BaSc2Si3O10 in P21/m / r2SCAN / Si rms displacement from equilibrium along a, ⟨u_a²⟩^(1/2), at 298 K 0.063 Å / rms displacement of Si along the b axis at 298 K 0.067 Å / Si c-axis RMS displacement at 298 K 0.063 Å / O rms displacement from equilibrium along a, ⟨u_a²⟩^(1/2), at 298 K 0.084 Å / rms displacement of O along the b axis at 298 K 0.088 Å / O c-axis RMS displacement at 298 K 0.086 Å
Ag2AuAlF6 (silver gold aluminum fluoride) in C2/m, negative charge carriers (e⁻) / r2SCAN + spin-orbit coupling / thermoelectric power (TEP) at 600 K with doping of 1e+18 per cubic centimetre -631 μV/K / thermoelectric power (TEP) at 600 K with doping of 1e+19 per cubic centimetre -434 μV/K / thermoelectric power (TEP) at 600 K with doping of 1e+20 per cubic centimetre -242 μV/K / thermoelectric power (TEP) at 600 K with doping of 1e+21 per cubic centimetre -88 μV/K
BiMgO(AsO4) in P-1, at 300 K / r2SCAN / κ_lat 4.4 W/m·K / lattice thermal conductivity κl in the absence of isotopic disorder 4.4 W/m·K / phonon thermal conductivity for a grain size of 100 nm 2.8 W/m·K / thermal diffusivity α (lattice only) 1.9 mm²/s / volumetric heat capacity at constant volume 2.34 MJ/(m³ K) / heat-capacity-weighted phonon–phonon linewidth in per cent of frequency 2.1
NiPt3Si4 (nickel platinum silicide) in P2_1/m, T = 600 K / r2SCAN / median mean free path of heat-carrying phonons 14 nm / median vg of heat-carrying phonons 2.2 km/s / median relaxation time of heat-carrying phonons 5.3 ps
1T-ZrS2 in P-3m1 / r2SCAN and r2SCAN+rVV10 / clamped-ion dielectric permittivity ε(∞) 8.09 / lattice contribution to the permittivity ε_latt 22.0 / RI 2.85 / linear birefringence 0.842 / reflectance R (hν < Eg) 0.230 / electronic polarizability αe 11.5 Å³ per formula unit [experiment: electronic permittivity = 9.23 (CdI2 type, in the basal plane, 298 K, infrared reflectance), refractive index = 3.14 (at 589 nm, middle principal value)]
K3BiO4 (potassium bismuth oxide) in P-1 / r2SCAN / K rms displacement from equilibrium along a, ⟨u_a²⟩^(1/2), at 298 K 0.129 Å / rms displacement of K along the b axis at 298 K 0.127 Å / K c-axis RMS displacement at 298 K 0.145 Å / Bi rms displacement from equilibrium along a, ⟨u_a²⟩^(1/2), at 298 K 0.091 Å / rms displacement of Bi along the b axis at 298 K 0.090 Å / Bi c-axis RMS displacement at 298 K 0.096 Å
RbYTe2 (rubidium yttrium telluride) in P6_3/mmc / r2SCAN+rVV10 and r2SCAN / position of the strongest infrared absorption band 129 cm-1 / IIR of the strongest band 620 km/mol / combined IR intensity of all vibrational modes 743 km/mol / highest infrared-active longitudinal optical mode frequency 195 cm-1
TeSe4 in Cc / r2SCAN+rVV10 (remark: without LO-TO splitting) / highest Γ-point phonon frequency 280 cm-1
BiMnO3 in C2/c, at 300 K / r2SCAN+U / lattice thermal conductivity κL of an individual 100 nm crystallite along the a axis 2.0 W/m·K / κL ∥ b (within one 100 nm grain) 1.8 W/m·K / intragranular κ_lat along the c axis (grain size 100 nm) 1.9 W/m·K
MgInGaS4 in I-4, at 300 K / r2SCAN / lattice thermal conductivity along the a axis 7.7 W/m·K / LTC along the b-axis 7.7 W/m·K / lattice thermal conductivity along the c axis 9.2 W/m·K
CrCl3 in C2/m / r2SCAN+U+rVV10 and HSE06 / static dielectric constant 5.0
Bi2Ge3O9 in P6_3/m / r2SCAN / phonon cutoff frequency 909 cm-1 / maximum longitudinal phonon frequency at the Gamma point 909 cm-1 / mean vibrational frequency 365 cm-1 / Debye temperature θD from the average phonon frequency 699 K / maximum phonon gap 192 cm-1 / zero-point energy 67.8 meV/atom